Simulation summary

## Ag2Sc2S3Se (C2), +2% biaxial strain in the (001) plane, other dimensions held
DFT (PBEsol) results
energy relative to the unstrained cell: 7.646 meV/atom
mean in-plane stress, positive in tension: 2.456 GPa

## ordered Sc0.5In0.5N (P-4m2), under uniaxial strain of +0.75% in the [001] direction
SevenNet-l3i5 (machine-learned potential) results
energy relative to the unstrained cell: 0.198 meV/atom
uniaxial stress, positive in tension: 0.556 GPa

## Al2SSe2 (Cc), +2% biaxial strain parallel to (010)
DFT (PBEsol) results
energy relative to the unstrained cell: 3.881 meV/atom
mean in-plane stress, positive in tension: 1.275 GPa

## ordered YSc0.5In0.5N2 (P4mm), -2% biaxial strain parallel to (001)
DFT (PBEsol) results
energy relative to the unstrained cell: 11.01 meV/atom
mean in-plane stress, positive in tension: -6.548 GPa

## Sr4GeTeI2 (P2/m), under uniaxial strain of +3% in the [100] direction
DFT (r2SCAN) results
energy relative to the unstrained cell: 4.186 meV/atom
uniaxial stress, positive in tension: 1.139 GPa

## LiHfIrGe (F-43m), +1.5% [001]/[110] shear strain
DFT (PBEsol) results
energy relative to the unstrained cell: 1.138 meV/atom
shear stress: 1.639 GPa

## AlIn3NP3 (Cm), +3.6% [100]/[010] shear strain
GFN1-xTB (tight binding) results
energy relative to the unstrained cell: 2.050 meV/atom
shear stress: 0.814 GPa

## Sr2HfO4 (Pbam), +3% (001) biaxial strain, out-of-plane dimension fixed
vdW-DF3-opt1 results
energy relative to the unstrained cell: 21.34 meV/atom
mean in-plane stress, positive in tension: 7.402 GPa